r2SCAN predicts that AlAs (aluminum arsenide) in F-43m, no. 216 (tensile loading in the [210] direction, uniaxial stress state) has a distance between the Al-As neighbours that the load stretches most (at 12.5% tensile strain) of 2.564 Å, a distance between the Al-As neighbours that the load stretches most (at 15% tensile strain) of 2.592 Å, a distance between the Al-As neighbours that the load stretches most (at 17.5% tensile strain) of 2.622 Å, a distance between the Al-As neighbours that the load stretches most (at 20% tensile strain) of 2.654 Å, a distance between the Al-As neighbours that the load stretches most (at 22.5% tensile strain) of 2.686 Å and a distance between the Al-As neighbours that the load stretches most (at 25% tensile strain) of 2.718 Å.